Computed values

formula  symmetry  method  remark  formation energy from the elements [eV per atom]
ScGa3Al3Sb7  R3m  DFT-HSE06  doubtful: it includes the strain energy of another functional's geometry  -0.30
CaAu2SiSe4  I222  DFT-r2SCAN  -  -0.75
tetragonal Sc₂Ti₂CrAl₃  No. 119  DFT-PBEsol  -  -0.26
Pb3S4  Pbam  DFT (LDA)  doubtful: it includes the strain energy of another functional's geometry  -0.39
monoclinic Hf₄Pt₂In₅  No. 10  vdW-DF2  doubtful: it includes the strain energy of another functional's geometry  -0.20
Mo3MnGa2C2  P3m1  DFT-PBEsol  -  -0.20
trigonal CsInCdCl₆  No. 149  PET-OMAD-S (machine-learned potential)  -  -1.38
monoclinic CH₇P₇O₄  No. 7  r2SCAN+D3(BJ)  -  -0.40
tetragonal CaFePtSi₂  No. 119  SevenNet-l3i5 (machine-learned potential)  -  -0.71
monoclinic InGeBi  No. 8  DFT-HSE06  -  0.18
monoclinic MoIrAu  No. 11  DFT-PBEsol  -  0.02
trigonal Sn₃Pt₂Te₁₀  No. 164  DFT-r2SCAN  doubtful: it includes the strain energy of another functional's geometry  -0.26